| Crystal | Symmetry | Theory | Result | measured |
|---|---|---|---|---|
| Al2CO | Pmc21 | HSE06+D3 | calculated direct band gap 3.79 eV; crystallographic density Dx 3.16 g/cm^3; ΔE vs. competing phases 101 meV per atom | Al2CO (wurtzite type, P63mc): density 3.09 g/cm³ (X-ray density, x-ray diffraction) |
| elpasolite Cs2NaYF6 | Fm-3m | HSE06 | calculated direct band gap 9.30 eV | - |